Simulation summary

When a surface O atom (bonded to Si; accepting an H bond from N, accepting an H bond from O; level with the adsorbate-free surface's top heavy atom) beside reacted HNEt2 (turned into C4H12N (with H from the slab, with no bond to the surface)) on (0001) surface of α-quartz (SiO₂) with 9.7 geminal silanol groups per nm² (at a coverage of 0.70/nm²) is calculated with r2SCAN on r2SCAN+rVV10 geometries (remark: other products may be lower), the Bader charge on O in the ground state is -1.50 e and the Bader charge on O in the core-hole state, including the charge of the hole is -0.84 e.

We ran RPBE//r2SCAN+rVV10 on the reaction O-H* + AsCl3 → O-AsCl2* + HCl (first ligand exchange) on α-Al₂O₃(0001) bearing 15.3 bridging OH per nm² (hydroxylated) (1.37 nm² supercell) (remark: not checked against measurements) and found that its adsorption energy prior to reaction (negative values indicate binding) is 0.07 eV, its ΔE_rxn (separated reactants → separated products) is 0.48 eV, its reaction energy ΔEr before product desorption, referenced to the separated reactants is 0.45 eV and its volatile by-product desorption energy is 0.03 eV.

We ran r2SCAN ΔSCF on r2SCAN+rVV10 geometries on a surface Hf atom (bonded to 4 O, and to Cl of the adsorbate; 0.9 Å below the adsorbate-free surface's top heavy atom) beside intact adsorbed SiMe3Cl on pristine (001) facet of m-HfO₂ (at a coverage of 0.95/nm²) (remark: its lab check passed, but had no case like this; the surface is metastable, as it has a lower form; at best metastable, as a reacted form is lower; a bond of the surface opens; less sure for a transition metal in a compound) and found that its Hf 4f7/2 binding energy shift relative to the substrate peak is 0.26 eV, its Hf 4f7/2 CLS in the initial-state approximation, relative to the substrate peak is 0.08 eV and its final-state relaxation term in BE(Hf 4f7/2) − BE(substrate Hf 4f7/2) is 0.18 eV.

We ran rev-vdW-DF2 on the band of the umbrella of CH3 bonded to N (mixed with the antisymmetric deformation of CH3 bonded to Mo and Si; 2 modes per cell) at the reacting site after the step SiMe3(NMe2) → SiMe3* + NMe2* on bare Mo(110) surface (cell area 1.1 nm²) (remark: not checked against measurements; the product may have lower forms) and found that its surface-normal component of the infrared intensity per cell is 0.4 km/mol.